Computed values

With r2SCAN, we obtain for ZrCo4Ge6 (space group I-42m, No. 121) a modulus of rigidity of 54.9 GPa, an E of 147 GPa, a transverse contraction ratio of 0.34, a density of 7.85 g/cc, a bulk modulus of 151 GPa and a universal elastic anisotropy index of 2.5. With r2SCAN, we obtain for Pd3Ag5 (space group Cmmm, No. 65) a modulus of rigidity of 37.7 GPa, an E of 103 GPa, a transverse contraction ratio of 0.37, a density of 10.9 g/cc, a bulk modulus of 130 GPa and a universal elastic anisotropy index of 1.9. Calculations on Zn2As2O7 (space group C2/m, No. 12) with r2SCAN yield a modulus of rigidity of 23.3 GPa, an E of 65.8 GPa, a transverse contraction ratio of 0.41, a density of 4.99 g/cc, a bulk modulus of 114 GPa and a universal elastic anisotropy index of 31. Measurements on Mg2B2O5 (P21/c) find a density of 2.91 g/cm³ (suanite, measured specific gravity). Measurements on Mg2B2O5 (phase not stated) find a Young's modulus of 264.6 GPa (single crystal, whisker, along its axis). With r2SCAN, we obtain for Mg2B2O5 (space group P21/c) a modulus of rigidity of 65.7 GPa, an E of 168 GPa, a transverse contraction ratio of 0.28, a density of 2.92 g/cc, a bulk modulus of 123 GPa and a universal elastic anisotropy index of 0.63. Calculations on CeOs4B4 (space group P42/n) with r2SCAN yield a modulus of rigidity of 132 GPa, an E of 341 GPa, a transverse contraction ratio of 0.29, a density of 13.8 g/cc, a bulk modulus of 270 GPa and a universal elastic anisotropy index of 0.44. With r2SCAN, we obtain for SrZrTeO6 (space group P312, No. 149) a modulus of rigidity of 44.0 GPa, an E of 114 GPa, a transverse contraction ratio of 0.30, a density of 4.99 g/cc, a bulk modulus of 83.1 GPa and a universal elastic anisotropy index of 1.1. With r²SCAN+rVV10, we obtain for Ti2TaS6 (space group P-31m, No. 162) a modulus of rigidity of 32.8 GPa, an E of 79.2 GPa, a transverse contraction ratio of 0.21, a density of 4.47 g/cc, a bulk modulus of 35.9 GPa and a universal elastic anisotropy index of 4.1. With r2SCAN, we obtain for Sr2MnPt7P3 (space group I-4m2, No. 119) a modulus of rigidity of 57.9 GPa, an E of 154 GPa, a transverse contraction ratio of 0.33, a density of 12.4 g/cc, a bulk modulus of 154 GPa and a universal elastic anisotropy index of 0.26.